DFT results

We ran LAK on NaLi3Zr2Se6 in C2 (remark: doubtful: it includes the strain energy of another functional's geometry) and found that its alloy formation enthalpy from the C2/m parent compounds Na$_2$ZrSe$_3$ and Li$_2$ZrSe$_3$ is 3.526 meV atom⁻¹.